First-principles data

Task: estimate the DFT-r2SCAN result for Si-site Mn impurity at the 90-degree Shockley partial dislocation in cubic Si (space group No. 227) (Burgers vector 1/6⟨112⟩, line along ⟨110⟩, glide plane (111), core structure: glide set, with the single-period reconstruction, one defect per 15.4 Å of line).
Answer: nearest-neighbor distance of Mn in bulk, q = 0 2.41 Å, q_Löwdin(Mn), bulk, defect charge 0 0.85 e, Hirshfeld μ(Mn), bulk site, charge state 0 3.49 Bohr magnetons and bulk defect relaxation volume (q = 0) 2.8 Å3